Calculated properties

Ni2Pt2Co (Imm2, No. 44); EAM (force field); polycrystalline shear modulus in the Voigt-Reuss-Hill approximation 54.78 GPa; modulus of elasticity (Hill average) 150.4 GPa; Poisson's ratio (Hill) 0.373; longitudinal wave velocity of the polycrystalline aggregate 4.222 km s⁻¹; polycrystalline transverse sound velocity 1.900 km s⁻¹; elastic Debye temperature θD 275.6 K
Pt8GeSi3 (Pm, No. 6); PET-OMat-S (machine-learned potential); polycrystalline shear modulus in the Voigt-Reuss-Hill approximation 38.74 GPa; modulus of elasticity (Hill average) 108.1 GPa; highest phonon frequency at q = 0 for the cell used in the calculation 412.4 cm⁻¹; Poisson's ratio (Hill) 0.395; longitudinal wave velocity of the polycrystalline aggregate 3.789 km s⁻¹; polycrystalline transverse sound velocity 1.578 km s⁻¹
ReWMoO9 (P3m1); PET-MAD-S 1.6 (machine-learned potential); polycrystalline shear modulus in the Voigt-Reuss-Hill approximation 114.6 GPa; modulus of elasticity (Hill average) 293.2 GPa; highest phonon frequency at q = 0 for the cell used in the calculation 1011 cm⁻¹; Poisson's ratio (Hill) 0.280; longitudinal wave velocity of the polycrystalline aggregate 7.729 km s⁻¹; polycrystalline transverse sound velocity 4.275 km s⁻¹
TiZrSi2 (Pmn21, No. 31); PET-OMAD-S (machine-learned potential); polycrystalline shear modulus in the Voigt-Reuss-Hill approximation 93.13 GPa; modulus of elasticity (Hill average) 229.2 GPa; Poisson's ratio (Hill) 0.230; longitudinal wave velocity of the polycrystalline aggregate 7.221 km s⁻¹; polycrystalline transverse sound velocity 4.274 km s⁻¹; elastic Debye temperature θD 560.5 K
TaScBa2O6 (Amm2, No. 38); SevenNet-l3i5+D3(BJ) (machine-learned potential); polycrystalline shear modulus in the Voigt-Reuss-Hill approximation 77.14 GPa; modulus of elasticity (Hill average) 192.5 GPa
SiGeAs2O (P21, No. 4); MACE-MPA-0 (machine-learned potential); polycrystalline shear modulus in the Voigt-Reuss-Hill approximation 22.86 GPa; modulus of elasticity (Hill average) 54.83 GPa; highest phonon frequency at q = 0 for the cell used in the calculation 702.6 cm⁻¹; enthalpy of mixing ΔH_mix from the Cmc21 end members Si2As2O and Ge2As2O 1.730 meV/atom; Poisson's ratio (Hill) 0.199; longitudinal wave velocity of the polycrystalline aggregate 3.872 km s⁻¹
Al10MoW (P312, No. 149); EAM (force field); polycrystalline shear modulus in the Voigt-Reuss-Hill approximation 20.66 GPa; modulus of elasticity (Hill average) 56.36 GPa; elastic stiffness constant C11 106.9 GPa; elastic stiffness constant C12 60.80 GPa; elastic stiffness constant C13 45.21 GPa; elastic stiffness constant C33 106.8 GPa
RuWTa2 (P4/mmm, No. 123); MACE-MPA-0 (machine-learned potential); polycrystalline shear modulus in the Voigt-Reuss-Hill approximation 116.3 GPa; modulus of elasticity (Hill average) 307.2 GPa; elastic stiffness constant C11 465.7 GPa; elastic stiffness constant C12 199.7 GPa; elastic stiffness constant C13 191.2 GPa; elastic stiffness constant C33 473.9 GPa
Al3InCu2 (Fmm2, No. 42); PET-OMat-S (machine-learned potential); polycrystalline shear modulus in the Voigt-Reuss-Hill approximation 21.43 GPa; modulus of elasticity (Hill average) 59.16 GPa; Poisson's ratio (Hill) 0.381; longitudinal wave velocity of the polycrystalline aggregate 4.488 km s⁻¹; polycrystalline transverse sound velocity 1.970 km s⁻¹; elastic Debye temperature θD 261.8 K
Sn3S2Se4 (R3, No. 146); PET-OMat-S+D3(BJ) (machine-learned potential); polycrystalline shear modulus in the Voigt-Reuss-Hill approximation 18.27 GPa; modulus of elasticity (Hill average) 46.48 GPa; elastic stiffness constant C11 110.0 GPa; elastic stiffness constant C12 34.32 GPa; elastic stiffness constant C13 16.89 GPa; elastic stiffness constant C33 27.06 GPa
RuRh3Al4 (Im-3m); PET-MAD-S 1.6 (machine-learned potential); polycrystalline shear modulus in the Voigt-Reuss-Hill approximation 115.2 GPa; modulus of elasticity (Hill average) 286.0 GPa; highest phonon frequency at q = 0 for the cell used in the calculation 346.8 cm⁻¹; enthalpy of mixing ΔH_mix from the Pm-3m end members RhAl and RuAl -39.47 meV/atom; Poisson's ratio (Hill) 0.242; longitudinal wave velocity of the polycrystalline aggregate 6.461 km s⁻¹
SnSi2 (Cm); GGA-PBEsol; polycrystalline shear modulus in the Voigt-Reuss-Hill approximation 43.18 GPa; modulus of elasticity (Hill average) 107.4 GPa; Poisson's ratio (Hill) 0.244; Vickers hardness predicted by an empirical model 6.521 GPa; longitudinal wave velocity of the polycrystalline aggregate 5.668 km s⁻¹; polycrystalline transverse sound velocity 3.299 km s⁻¹
zircon ThGeO4; r²SCAN; polycrystalline shear modulus in the Voigt-Reuss-Hill approximation 56.18 GPa; modulus of elasticity (Hill average) 151.7 GPa; elastic stiffness constant C11 294.4 GPa; elastic stiffness constant C12 60.47 GPa; elastic stiffness constant C13 120.6 GPa; elastic stiffness constant C33 348.2 GPa
AgInTe2 (P-4m2); GGA-PBEsol; polycrystalline shear modulus in the Voigt-Reuss-Hill approximation 13.64 GPa; modulus of elasticity (Hill average) 37.14 GPa; elastic stiffness constant C11 65.15 GPa; elastic stiffness constant C12 29.71 GPa; elastic stiffness constant C13 39.04 GPa; elastic stiffness constant C33 56.16 GPa
Ga3BP4 (P-43m); SevenNet-0 (machine-learned potential); polycrystalline shear modulus in the Voigt-Reuss-Hill approximation 36.54 GPa; modulus of elasticity (Hill average) 95.74 GPa; highest phonon frequency at q = 0 for the cell used in the calculation 500.5 cm⁻¹; enthalpy of mixing ΔH_mix from the F-43m end members BP and GaP 115.4 meV/atom; Poisson's ratio (Hill) 0.310; Vickers hardness predicted by an empirical model 5.517 GPa
MnNa2K4Cl8 (I4/mmm, No. 139); GGA-PBEsol; polycrystalline shear modulus in the Voigt-Reuss-Hill approximation 8.07 GPa; modulus of elasticity (Hill average) 21.18 GPa; highest phonon frequency at q = 0 for the cell used in the calculation 207.3 cm⁻¹; max. atomic spin moment ms 4.333 μB; enthalpy of mixing ΔH_mix from the Fm-3m end members Na6MnCl8 and K6MnCl8 27.48 meV/atom; Poisson's ratio (Hill) 0.312
Zr7HfC5N3 (Cm, No. 8); PET-OMat-S (machine-learned potential); polycrystalline shear modulus in the Voigt-Reuss-Hill approximation 162.2 GPa; modulus of elasticity (Hill average) 393.0 GPa; highest phonon frequency at q = 0 for the cell used in the calculation 646.5 cm⁻¹; enthalpy of mixing ΔH_mix from the C2/m end members HfZr7N8 and HfZr7C8 -53.98 meV/atom; Poisson's ratio (Hill) 0.211; longitudinal wave velocity of the polycrystalline aggregate 7.664 km s⁻¹
Ti3GaBe2 (P-3m1, No. 164); MACE-MPA-0 (machine-learned potential); polycrystalline shear modulus in the Voigt-Reuss-Hill approximation 44.65 GPa; modulus of elasticity (Hill average) 120.7 GPa; highest phonon frequency at q = 0 for the cell used in the calculation 407.0 cm⁻¹; enthalpy of mixing ΔH_mix from the Pm-3m end members BeTi and GaTi -1.795 meV/atom; Poisson's ratio (Hill) 0.352; longitudinal wave velocity of the polycrystalline aggregate 6.444 km s⁻¹
InGa2AlO6 (R3); SevenNet-l3i5 (machine-learned potential); polycrystalline shear modulus in the Voigt-Reuss-Hill approximation 81.28 GPa; modulus of elasticity (Hill average) 213.0 GPa; elastic stiffness constant C11 332.6 GPa; elastic stiffness constant C12 153.7 GPa; elastic stiffness constant C13 107.3 GPa; elastic stiffness constant C33 294.1 GPa
AuAg9InBi (Amm2); PET-MAD-S 1.6 (machine-learned potential); polycrystalline shear modulus in the Voigt-Reuss-Hill approximation 20.08 GPa; modulus of elasticity (Hill average) 55.63 GPa; highest phonon frequency at q = 0 for the cell used in the calculation 141.7 cm⁻¹; Poisson's ratio (Hill) 0.385; longitudinal wave velocity of the polycrystalline aggregate 3.131 km s⁻¹; polycrystalline transverse sound velocity 1.352 km s⁻¹
TiHfSi8C10 (Cm, No. 8); GFN1-xTB (tight binding); polycrystalline shear modulus in the Voigt-Reuss-Hill approximation 91.22 GPa; modulus of elasticity (Hill average) 234.2 GPa; highest phonon frequency at q = 0 for the cell used in the calculation 791.4 cm⁻¹; enthalpy of mixing ΔH_mix from the Imm2 end members TiSi4C5 and HfSi4C5 -24.13 meV/atom
A15 Ta3Sb; SevenNet-0 (machine-learned potential); polycrystalline shear modulus in the Voigt-Reuss-Hill approximation 78.60 GPa; modulus of elasticity (Hill average) 210.6 GPa; elastic stiffness constant C11 327.4 GPa; elastic stiffness constant C12 164.6 GPa; elastic stiffness constant C44 76.81 GPa; Poisson's ratio (Hill) 0.340
CuAu-type GaInP2; GFN1-xTB (tight binding); polycrystalline shear modulus in the Voigt-Reuss-Hill approximation 32.53 GPa; modulus of elasticity (Hill average) 84.91 GPa; enthalpy of mixing ΔH_mix from the F-43m end members InP and GaP -126 meV/atom; Poisson's ratio (Hill) 0.305; longitudinal wave velocity of the polycrystalline aggregate 5.223 km s⁻¹; polycrystalline transverse sound velocity 2.767 km s⁻¹
Si3Ge (Fmm2, No. 42); PET-MAD-S 1.6 (machine-learned potential); polycrystalline shear modulus in the Voigt-Reuss-Hill approximation 42.87 GPa; modulus of elasticity (Hill average) 108.5 GPa; Poisson's ratio (Hill) 0.266; longitudinal wave velocity of the polycrystalline aggregate 6.723 km s⁻¹; polycrystalline transverse sound velocity 3.799 km s⁻¹; elastic Debye temperature θD 449.4 K
SnGeSi4O12 (C2, No. 5); rigid-ion Morse (force field); polycrystalline shear modulus in the Voigt-Reuss-Hill approximation 23.42 GPa; modulus of elasticity (Hill average) 55.73 GPa; highest phonon frequency at q = 0 for the cell used in the calculation 1039 cm⁻¹; enthalpy of mixing ΔH_mix from the C2 end members GeSi2O6 and SnSi2O6 6.653 meV/atom; Poisson's ratio (Hill) 0.190; longitudinal wave velocity of the polycrystalline aggregate 4.370 km s⁻¹
body-centered tetragonal Sn (I4/mmm, No. 139); PET-OMAD-S (machine-learned potential); polycrystalline shear modulus in the Voigt-Reuss-Hill approximation 7.95 GPa; modulus of elasticity (Hill average) 22.70 GPa; elastic stiffness constant C11 67.62 GPa; elastic stiffness constant C12 53.24 GPa; elastic stiffness constant C13 49.13 GPa; elastic stiffness constant C33 51.50 GPa; vs observed: Sn (I41/amd): Young's modulus = 55 GPa (polycrystal, rolled); Sn (tetragonal, I41/amd): shear modulus = 20.4 GPa (polycrystal)
HfPbSr2O6 (Fm-3m, No. 225); MACE-MPA-0 (machine-learned potential); polycrystalline shear modulus in the Voigt-Reuss-Hill approximation 74.54 GPa; modulus of elasticity (Hill average) 190.6 GPa; elastic stiffness constant C11 271.3 GPa; elastic stiffness constant C12 79.67 GPa; elastic stiffness constant C44 62.97 GPa; highest phonon frequency at q = 0 for the cell used in the calculation 775.2 cm⁻¹
Al5YN6 (C2/m, No. 12); GGA-PBE; polycrystalline shear modulus in the Voigt-Reuss-Hill approximation 144.7 GPa; modulus of elasticity (Hill average) 354.8 GPa; Poisson's ratio (Hill) 0.226; longitudinal wave velocity of the polycrystalline aggregate 9.589 km s⁻¹; polycrystalline transverse sound velocity 5.703 km s⁻¹; elastic Debye temperature θD 885.2 K
Ni (Fm-3m, No. 225); MEAM (force field); polycrystalline shear modulus in the Voigt-Reuss-Hill approximation 93.11 GPa; modulus of elasticity (Hill average) 239.8 GPa; elastic stiffness constant C11 261.7 GPa; elastic stiffness constant C12 151.1 GPa; elastic stiffness constant C44 132.0 GPa; Poisson's ratio (Hill) 0.287; vs observed: shear modulus = 79.3 GPa (cold drawn), Young's modulus = 200 GPa (fcc, 298 K), C11 = 246.5 GPa (fcc), C12 = 147.3 GPa (single crystal, 293 K, adiabatic), C44 = 124 GPa (fcc, single crystal), Poisson's ratio = 0.31 (fcc, 298 K)
ScBiSb2Se3Te3 (Pm); SevenNet-0 (machine-learned potential); polycrystalline shear modulus in the Voigt-Reuss-Hill approximation 5.48 GPa; modulus of elasticity (Hill average) 14.22 GPa; highest phonon frequency at q = 0 for the cell used in the calculation 193.8 cm⁻¹; enthalpy of mixing ΔH_mix from the Pm end members Bi2Sb2Se3Te3 and Sc2Sb2Se3Te3 -1.135 meV/atom; Poisson's ratio (Hill) 0.299; longitudinal wave velocity of the polycrystalline aggregate 1.813 km s⁻¹
In2Pt10AsP (Pmmm, No. 47); PET-OMat-S (machine-learned potential); polycrystalline shear modulus in the Voigt-Reuss-Hill approximation 57.02 GPa; modulus of elasticity (Hill average) 155.6 GPa; Poisson's ratio (Hill) 0.364
GaCuPCl (I212121, No. 24); SevenNet-l3i5+D3(BJ) (machine-learned potential); polycrystalline shear modulus in the Voigt-Reuss-Hill approximation 14.59 GPa; modulus of elasticity (Hill average) 39.11 GPa